Simulation summary

SCAN run on AgAu₂In (P4/mmm, no. 123) (remark: doubtful: it includes the strain energy of another functional's geometry) finished: ΔE_mix vs. Pm-3m Ag₃In and Pm-3m Au₃In = -67.59 meV/atom
r²SCAN run on Zr₈Pd (I4/mmm, no. 139) finished: volume = 21.8 Å^3/atom
rev-vdW-DF2 run on Ir₄NiSi₂ (R-3m, no. 166), +4.5% biaxial strain parallel to (0001), zero out-of-plane strain finished: mean density of states in a window of roughly ±0.2 eV centred on EF = 0.673 states/eV per atom
HSE12 run on HfV₂B₆ (P6/mmm, no. 191) finished: lowest optical phonon frequency at Γ (imaginary shown as negative) = 246.3 cm⁻¹